Compound & Space group & System & Method & Remark & Result \\
\hline
Si3Ge5 & Cm & +1.5% biaxial strain in the (001) plane, other dimensions held & r2SCAN & - & energy relative to the unstrained cell 5.587 meV/atom; mean in-plane stress, positive in tension 2.841 GPa \\
hexagonal Ti$_{3}$Pt$_{3}$GeSi$_{2}$ & No. 174 & sheared by +1.12% between the [1-100] and [0001] axes & PBE & - & energy relative to the unstrained cell 0.548 meV/atom; shear stress 1.029 GPa \\
orthorhombic ordered Ta$_{0.5}$Nb$_{0.5}$N & No. 25 & biaxially strained by +3% in the (001) plane, cell otherwise fixed & PBE & - & energy relative to the unstrained cell 46.92 meV/atom; mean in-plane stress, positive in tension 21.34 GPa \\
rhombohedral ordered Na$_{0.5}$Li$_{0.5}$TaO$_{3}$ & No. 146 & +0.75% uniaxial strain parallel to [0001] & MACE-MPA-0 (machine-learned potential) & - & energy relative to the unstrained cell 0.358 meV/atom; uniaxial stress, positive in tension 1.310 GPa \\
TaTe2 & - & sheet, +1.5% biaxial strain in its plane & CHGNet 0.3.0 (machine-learned potential) & - & energy relative to the unstrained cell 1.699 meV/atom; mean in-plane stress, positive in tension 0.307 N/m \\
orthorhombic ordered Cd$_{0.375}$Hg$_{0.375}$Zn$_{0.25}$Se & No. 35 & (001) plane strained biaxially by +0.8% & Stillinger-Weber (force field) & - & energy relative to the unstrained cell 0.857 meV/atom; mean in-plane stress, positive in tension 0.649 GPa \\
orthorhombic SrRuO$_{3}$ & No. 62 & -3% uniaxial strain parallel to [001] & SevenNet-l3i5 (machine-learned potential) & - & energy relative to the unstrained cell 4.569 meV/atom; uniaxial stress, positive in tension -3.762 GPa \\
Ga3AlSb3As & Amm2 & +1.2% biaxial strain in the (001) plane & CHGNet 0.3.0 (machine-learned potential) & - & energy relative to the unstrained cell 0.793 meV/atom; mean in-plane stress, positive in tension 0.392 GPa \\
trigonal CrNiSe$_{2}$ & No. 164 & -0.8% uniaxial strain parallel to [1-100] & PET-OMat-S (machine-learned potential) & - & energy relative to the unstrained cell 0.281 meV/atom; uniaxial stress, positive in tension -0.674 GPa \\
rhombohedral AlGaO$_{3}$ & No. 161 & (0001) plane strained biaxially by +1.2% & SevenNet-l3i5 (machine-learned potential) & - & energy relative to the unstrained cell 3.983 meV/atom; mean in-plane stress, positive in tension 5.588 GPa \\
ZnGa6SiN8 & P-42m & +2.4% shear strain between [110] and [001] & PET-OMat-S (machine-learned potential) & - & energy relative to the unstrained cell 2.976 meV/atom; shear stress 3.448 GPa \\
2H-SiC & - & biaxially strained by +1.5% in the (0001) plane, cell otherwise fixed & GFN1-xTB (tight binding) & - & energy relative to the unstrained cell 7.958 meV/atom; mean in-plane stress, positive in tension 7.279 GPa \\
trigonal Co$_{2}$Ni$_{2}$CuPd & No. 156 & +2% uniaxial strain parallel to [0001] & EAM (force field) & - & energy relative to the unstrained cell 3.331 meV/atom; uniaxial stress, positive in tension 4.419 GPa \\
Ga2Al2B3As7 & I-4m2 & -2.4% uniaxial strain along [100] & PET-MAD-S 1.6 (machine-learned potential) & - & energy relative to the unstrained cell 5.409 meV/atom; uniaxial stress, positive in tension -3.942 GPa \\
orthorhombic ordered Si$_{0.5}$Ge$_{0.5}$ & No. 40 & +1% uniaxial strain parallel to [010] & MACE-MPA-0 (machine-learned potential) & - & energy relative to the unstrained cell 0.568 meV/atom; uniaxial stress, positive in tension 0.846 GPa \\
InTeI & - & nanosheet, ε$_{xx}$ = +3%, other strain components zero, x ∥ shortest lattice vector & SevenNet-l3i5+D3(BJ) (machine-learned potential) & - & energy relative to the unstrained cell 2.750 meV/atom; uniaxial stress, positive in tension 0.577 N/m \\
rhombohedral LaGaO3 & R-3c & +0.75% uniaxial strain along [0001] & PET-OMat-S (machine-learned potential) & - & energy relative to the unstrained cell 0.520 meV/atom; uniaxial stress, positive in tension 1.776 GPa \\
monoclinic FeCoNi$_{2}$B$_{4}$ & No. 6 & -3.6% uniaxial strain parallel to [100] & SevenNet-l3i5 (machine-learned potential) & - & energy relative to the unstrained cell 8.060 meV/atom; uniaxial stress, positive in tension -9.002 GPa \\
cubic RbNbF$_{3}$ & No. 221 & +1.2% uniaxial strain parallel to [110] & CHGNet 0.3.0 (machine-learned potential) & - & energy relative to the unstrained cell 0.332 meV/atom; uniaxial stress, positive in tension 0.450 GPa \\
Ba2TiSnO6 & P4/mmm & -2.4% biaxial strain in the (100) plane, other dimensions held & HSE06 & doubtful: it includes the strain energy of another functional's geometry & energy relative to the unstrained cell -4.044 meV/atom \\
orthorhombic CsBaI$_{3}$ & No. 62 & uniaxial [001] strain of -2.25%, laterally clamped & MACE-MPA-0+D3(BJ) (machine-learned potential) & - & energy relative to the unstrained cell 1.164 meV/atom; uniaxial stress, positive in tension -0.353 GPa \\
quartz (SiO$_{2}$) & No. 154 & (0001) plane strained biaxially by -0.5% & r2SCAN & - & energy relative to the unstrained cell 0.347 meV/atom; mean in-plane stress, positive in tension -0.474 GPa \\
Ge2Si & P3m1 & -2% uniaxial strain along [11-20] & PBEsol & - & energy relative to the unstrained cell 3.950 meV/atom; uniaxial stress, positive in tension -2.854 GPa \\
Au2Cu2In3Sn & Pmm2 & -1% biaxial strain in the (010) plane & PET-OMat-S (machine-learned potential) & - & energy relative to the unstrained cell 1.191 meV/atom; mean in-plane stress, positive in tension -0.937 GPa \\
trigonal V$_{3}$Ti$_{3}$Al$_{2}$C$_{4}$ & No. 156 & sheared by +2.25% between the [0001] and [1-100] axes & MACE-MPA-0 (machine-learned potential) & - & energy relative to the unstrained cell 2.370 meV/atom; shear stress 2.845 GPa \\
hexagonal TiHfSi & No. 194 & biaxially strained by +2.4% in the (0001) plane, cell otherwise fixed & PBEsol & - & energy relative to the unstrained cell 20.81 meV/atom; mean in-plane stress, positive in tension 8.021 GPa \\
Sn$_{3}$Se$_{4}$S$_{2}$ & - & nanosheet, +2% in-plane uniaxial strain perpendicular to the shortest lattice vector & PET-OMat-S (machine-learned potential) & - & energy relative to the unstrained cell 2.790 meV/atom; uniaxial stress, positive in tension 1.015 N/m \\
tetragonal NiAg$_{2}$Cu$_{4}$ & No. 107 & (001) plane strained biaxially by -4.5% & PET-OMat-S (machine-learned potential) & - & energy relative to the unstrained cell 5.428 meV/atom; mean in-plane stress, positive in tension -1.855 GPa \\
tetragonal ordered In$_{0.5}$Al$_{0.5}$Sb & No. 115 & (001) plane strained biaxially by -0.75% & LDA & - & energy relative to the unstrained cell 0.811 meV/atom; mean in-plane stress, positive in tension -0.552 GPa \\
trigonal ordered Mg$_{0.25}$Zn$_{0.75}$S & No. 156 & -1.2% uniaxial strain parallel to [0001] & PBEsol & - & energy relative to the unstrained cell 1.031 meV/atom; uniaxial stress, positive in tension -1.290 GPa \\
tetragonal Mg$_{2}$HgSeTe$_{2}$ & No. 119 & (001) plane strained biaxially by +2.4% & PBEsol & - & energy relative to the unstrained cell 3.705 meV/atom; mean in-plane stress, positive in tension 0.780 GPa \\
monoclinic ordered W$_{0.5}$Mo$_{0.5}$S$_{1.5}$Se$_{0.5}$ & No. 8 & sheared by +6.75% between the [001] and [010] axes & GFN1-xTB (tight binding) & doubtful: it relaxed to a cell whose proportions differ from the given one's by over 8% & energy relative to the unstrained cell 17.36 meV/atom; shear stress 4.668 GPa \\